We ran r2SCAN+rVV10 shifted to the HSE06 gap on C$_{15}$H$_{10}$ClNOS$_2$ (#2) and found that its direct absorption onset at α = 1 μm⁻¹ is 3.44 eV, its computed onset energy in excess of the band gap E$_g$ is 0.05 eV, its direct absorption onset at α = 10 μm⁻¹ is 3.53 eV, its α$_{dir}$(589 nm) is 0.00 per μm and its maximum theoretical PV efficiency for a 0.5-micrometer-thick absorber (direct absorption only) is 1.5 %.
When NaTl$_2$SbBr$_6$ (#14) is calculated with r2SCAN+rVV10, the heat of formation is -1.01 eV atom⁻¹.
When CsRbThCl6 (P-31c) is calculated with HSE06, the computed direct band gap is 6.67 eV, the computed electronic band gap E$_g$ with SOC included is 6.60 eV and the computed spin-orbit-corrected direct band-gap energy is 6.64 eV.
When SrPd$_3$Al$_5$ (#63) is calculated with r2SCAN (remark: metallic, and in good metals electrons carry most of the heat), the bulk/shear modulus ratio is 2.45, the speed of sound (longitudinal) is 5.26 km s⁻¹, the v$_t$ is 2.70 km s⁻¹, the Debye sound velocity v$_D$ is 3.03 km s⁻¹, the Debye temperature is 339 K and the κ$_{min}$ is 0.84 W m-1 K-1.